## Ge2SnF8 (C2/m)
rVV10 results
remark: doubtful
hole mass (harmonic mean over directions): 1.923 m_e

## NiCo2Ge2 (P-6m2), (11-20) surface, 7.7 Å film
DFT (PBEsol) results
remark: not the ground state
net magnetic moment: 0.4 μB/atom

## yttrium ruthenium phosphide (YRuP) (P-62m), neutral hydrogen interstitial (H_i), supercell size: 27 atoms, reference: pure elements
hybrid DFT (HSE06) results
remark: doubtful: it includes the strain energy of another functional's geometry
formation energy: 0.3 eV

## TaVAl6 (P4/mmm), Ge substituting for Al (next to 8 Al and 4 V), 16.7% Ge
PBEsol+DMFT results
largest lasting moment of a d shell in the paramagnet: 0.969 μB
largest instantaneous moment of a d shell: 2.050 μB

## lanthanum lead iodide (La2PbI2) (R-3m), 2D form, 1 monolayer
HSE06+D3 results
theoretical smallest direct gap: 0.836 eV

## NaAsS2 (C2/c), (100)-oriented surface, thickness t = 13.2 Å
HSE03 results
electron affinity: 3.3 eV

## intermetallic Ba2Ag3GaAl4 (C222), substitutional lanthanum impurity at the barium site (La_Ba), 1/6 substitution
hybrid DFT (HSE06) results
density of states within about 0.4 eV of the Fermi level: 0.449 states/eV per atom

## TiRh2 (Pnma), (010) surface, 8.2 Å film
r²SCAN+SOC results
density of states within about 0.2 eV of the Fermi level: 0.739 states/eV per atom

## In4Al2P3As3 (R3)
DFT (PBEsol) results
mean electron effective mass: 0.07 m_e

## intermetallic VFe6Ga (P4/mmm)
r²SCAN-L results
remark: doubtful
density of states within about 0.4 eV of the Fermi level: 0.759 states/eV per atom
spin polarisation near the Fermi level: -27.21 %
largest spin moment on one atom: 2.535 μB

## potassium magnesium silver selenide (KMgAgSe2) (C2/m), substitutional zinc impurity at the magnesium site (Zn_Mg), 1/6 substitution
DFT (LDA) results
theoretical widest gap near the Fermi level: 1.549 eV
theoretical gap between filled and empty levels: 1.549 eV

## monoclinic tungsten(VI) oxide (P21/c), substitutional silicon impurity at the tungsten site (Si_W) (site 2 of 2), 1/8 substitution
hybrid DFT (HSE06) results
theoretical widest gap near the Fermi level: 2.340 eV
theoretical gap between filled and empty levels: 2.340 eV
net spin moment of the cell: 2 μB
largest spin moment on one atom: 0.762 μB
experiment: undoped WO3 (P21/c): band gap = 2.6 eV

## InGaS2 (C2/c), (010) surface, 11.9 Å film
HISS results
ionization energy: 6.2 eV

## CsCaSbBr6 (P312), (11-20)-oriented surface, thickness t = 7.3 Å
DFT (r2SCAN) results
theoretical smallest direct gap: 3.046 eV

## cesium barium cadmium telluride (Cs2BaCd2Te4) (C2/m)
DFT (PBEsol) results
elastic Debye temperature: 134.8 K

## CaMgGe (Pnma), (001) surface, 12.4 Å film
HSEsol+SOC results
electron affinity: 2.3 eV